{"formula": "Ag1 Ba1 Sc1 Te3", "sg": "No. 63", "xc": "PBEsol", "remark": "without LO-TO splitting", "highest zone-center phonon frequency [cm-1]": 203}
{"formula": "Be1 Pb2 S1 Se2", "sg": "No. 107", "xc": "PET-OMAD-S (machine-learned potential)", "remark": "without LO-TO splitting", "highest zone-center phonon frequency [cm-1]": 610}
{"formula": "Co1 Ru3 Si5 W1", "sg": "No. 99", "xc": "HSE06", "remark": "without LO-TO splitting", "highest zone-center phonon frequency [cm-1]": 472}
{"formula": "Co1 Ge3 Lu1", "sg": "No. 107", "xc": "HSE06", "remark": "without LO-TO splitting", "highest zone-center phonon frequency [cm-1]": 324}
{"formula": "C2 Hf1 Zr2", "sg": "No. 71", "xc": "PBEsol", "remark": "without LO-TO splitting", "highest zone-center phonon frequency [cm-1]": 600}
{"formula": "Zr4MoGe3", "sg": "I4/mcm", "xc": "PBEsol", "remark": "without LO-TO splitting", "highest zone-center phonon frequency [cm-1]": 272}
{"formula": "Bi2 Ga5 N2 P1", "sg": "No. 160", "xc": "PET-MAD-S 1.6 (machine-learned potential)", "remark": "without LO-TO splitting", "highest zone-center phonon frequency [cm-1]": 646}
{"formula": "Fe3 Pd4 Pt1", "sg": "No. 47", "xc": "PET-OMat-S (machine-learned potential)", "remark": "without LO-TO splitting", "highest zone-center phonon frequency [cm-1]": 244}
{"formula": "Cl1 I2 Na3", "sg": "No. 44", "xc": "MACE-MPA-0 (machine-learned potential)", "remark": "doubtful: it relaxed to a cell whose proportions differ from the given one's by over 8%; without LO-TO splitting", "highest zone-center phonon frequency [cm-1]": 186}
{"formula": "C2 Ga1 W3", "sg": "No. 194", "xc": "PET-OMat-S (machine-learned potential)", "remark": "without LO-TO splitting", "highest zone-center phonon frequency [cm-1]": 649}
{"formula": "Bi1 Na1 O6 Ti2", "sg": "No. 15", "xc": "HISS", "remark": "without LO-TO splitting", "highest zone-center phonon frequency [cm-1]": 930}
{"formula": "As3 Ga4 In1 Sb2", "sg": "No. 44", "xc": "PET-OMat-S (machine-learned potential)", "remark": "without LO-TO splitting", "highest zone-center phonon frequency [cm-1]": 239}
{"formula": "In1 Pd9 Sn2", "sg": "No. 123", "xc": "SevenNet-0 (machine-learned potential)", "remark": "without LO-TO splitting", "highest zone-center phonon frequency [cm-1]": 166}
{"formula": "C20H20AsF6O4S12", "sg": "P-1", "case": "at 4 GPa", "xc": "rVV10", "remark": "without LO-TO splitting", "highest zone-center phonon frequency [cm-1]": 3127}
{"formula": "bromoform (CHBr3)", "sg": "No. 173", "xc": "HSE06+D3", "remark": "without LO-TO splitting", "highest zone-center phonon frequency [cm-1]": 3169}
{"formula": "HgCd3S3Te", "sg": "P3m1", "xc": "PET-MAD-S 1.6+D3(BJ) (machine-learned potential)", "remark": "without LO-TO splitting", "highest zone-center phonon frequency [cm-1]": 286}
{"formula": "Pd3 W1", "sg": "No. 223", "xc": "PBEsol", "remark": "without LO-TO splitting", "highest zone-center phonon frequency [cm-1]": 363}